Calculated properties

Compound; Symmetry; Theory; Result
WOs2Be; Fm-3m; DFT (r2SCAN); "D_calc 17.66 g/cm^3; cohesive energy 7.10 eV per atom; DOS(E_F) 0.117 per eV per atom"
SrCaPb; Pnma; DFT (r2SCAN); "D_calc 5.21 g/cm^3; decomposition energy (negative if stable) -34 meV atom⁻¹; cohesive energy 3.00 eV per atom"
VReB; Ima2; DFT (r2SCAN); "D_calc 12.57 g/cm^3; decomposition energy (negative if stable) 33 meV atom⁻¹; cohesive energy 6.71 eV per atom; DOS(E_F) 0.62 per eV per atom"
Cd2AlSbO6; P2_1/c; DFT (r2SCAN); "D_calc 7.17 g/cm^3; decomposition energy (negative if stable) 23 meV atom⁻¹; cohesive energy 4.44 eV per atom"